Computed values

We ran r²SCAN+U on CrUO4 (chromium uranium oxide) in Pbcn, orthorhombic and found that its formation energy from the elements is -3.0 eV/atom.
When Ta4BeAl in P4/mcc is calculated with r²SCAN+rVV10, the formation energy from the elements is -0.2 eV/atom.
When the (11-22) surface plane of LuSiB in P-6m2, hexagonal is calculated with PBEsol, the WF is 4.0 eV.
When Mn2Ga5 intermetallic in P4/mbm, tetragonal is calculated with r²SCAN, the lowest antisite pair formation energy is 1.65 eV.
When the (001) surface of Ta2NbB2 in P4/mbm (slab: large) is calculated with r²SCAN, the fluorine adsorption energy calculated with the r²SCAN functional is -2.676 eV.
We ran r²SCAN on the (01-14) surface plane of Sc3ZnGa2 intermetallic in P-3m1, trigonal and found that its γ_surf is 1.4 J m⁻².
We ran HSE06 on Bi16AlO18(SO3)7F in P1 (no spin) and found that its theoretical E_gap is 3.7 eV.
We ran r²SCAN on Np2Ru3Ge (neptunium ruthenium germanide) in R-3m, rhombohedral and found that its K_0 is 155 GPa.
When Ag2GaAlTe4 (silver gallium aluminum telluride) in I-4, tetragonal is calculated with r²SCAN, the modulus of rigidity is 18 GPa and the Young's modulus is 47 GPa.
When SbC2N2H5F6 in P21/c, monoclinic is calculated with HSE06, the theoretical E_g (direct) is 7.03 eV.
When Ni8CrRh15O32 (nickel chromium rhodium oxide) in Cm, monoclinic is calculated with r²SCAN+U, the density is 6.97 g/cm³ and the ΔE vs. competing phases is 47 meV/atom.
When V3Mn3Li4Sb2O16 in P1, triclinic is calculated with r²SCAN+U, the volume is 11 Å3/atom.
When Ga2Te3 in Cc is calculated with the study of doping limits (r²SCAN+rVV10, against HSE06's band edges), the CBM energy minus n-type Fermi-level pinning energy is 0.20 eV, the p-type dopability limit above the valence band edge is -0.24 eV and the lower of the two doping limits, each measured into the gap from its band edge is -0.24 eV.
When ScSiO in P4/nmm, tetragonal is calculated with r²SCAN, the elongation ratio of the Wulff shape is 1.1, the flatness of the minimum-surface-energy crystal shape is 1, the average surface energy γ_avg of the Wulff particle is 0.97 J m⁻², the formation energy of a 5 nm nanoparticle is -2.077 eV/atom, the Wulff crystal sphericity is 0.90 and the {001} Wulff area fraction is 0.0 %.
We ran evGW0 on AlGeSe3 in P-31m, trigonal and found that its theoretical E_gap is 2.5 eV.
We ran r²SCAN on NaMg30AlO32 in P4/mmm and found that its formation energy from the elements is -3.0 eV/atom.
When the (001) surface plane of CaNiGa6 intermetallic in P4/mmm, tetragonal (sites: 1) is calculated with RPA, on RPBE's structures (remark: relaxed again to a volume 8% larger than its try's), the CO adsorption energy (RPA) is -0.26 eV.
When CrMoO4 in Cmmm is calculated with r²SCAN, the volume is 10 Å3/atom.
When the (111) surface plane of NiGaSn intermetallic in F-43m, cubic (non-spin-polarized) is calculated with r²SCAN, the γ_surf is 1.0 J m⁻².
When the (1-11) surface of Bi(N3)3 in P-1 is calculated with r²SCAN+rVV10, the γ_surf is 0.3 J m⁻².
We ran r²SCAN on UMn4Al8 intermetallic in I4/mmm, tetragonal and found that its spin polarization P of the electric current (P < 0 for minority spin) is 34 %, its minimum plasma energy ħω_p over all directions is 3.19 eV, its maximum directional plasma frequency ω_p,max is 3.70 eV, its product of bulk resistivity and electron mean free path is 18.8 10⁻¹⁶ Ω m², its ρ_0λ along the optimal transport axis is 18.2 10⁻¹⁶ Ω m² and its ρ × λ (worst-case axis) is 20.2 10⁻¹⁶ Ω m².
When the (102) surface plane of CaHf2N3 (calcium hafnium nitride) in Pnma, orthorhombic is calculated with r²SCAN, the γ_surf is 1.4 J m⁻².
We ran r²SCAN on the (110) surface plane of AlTa2O6 (aluminum tantalum oxide) in P42/mnm, tetragonal and found that its IP is 4.6 eV.
We ran r²SCAN+rVV10 on Y3Pd3InAl2 intermetallic in Amm2, orthorhombic and found that its K_0 is 102 GPa.